r2SCAN meta-GGA predicts that dilute-limit O incorporation in Nb7C6 (C2/m) has a solution energy of O on the C site of -2.28 eV, a solution energy of O on the C site at saturation of 1.27 eV and a ΔV per O-for-C substitution of -0.1 Å3.

r2SCAN meta-GGA gives a dilute O solute in Hf4Ta2C5 (C2/m) a solution energy of O on the C site of -4.52 eV, a solution energy of O on the C site at saturation of 1.29 eV and a ΔV per O-for-C substitution of -0.9 Å3.

r2SCAN meta-GGA predicts that a dilute O solute in Re4TcC3 (Cmcm) has a solution energy of O on the C site of -0.89 eV, a solution energy of O on the C site at saturation of 1.55 eV and a ΔV per O-for-C substitution of 1.3 Å3.

r2SCAN meta-GGA predicts that dilute-limit O incorporation in Hf2C (Fd-3m) has a solution energy of O on the C site of -5.27 eV, a solution energy of O on the C site at saturation of 0.78 eV and a ΔV per O-for-C substitution of -2.8 Å3.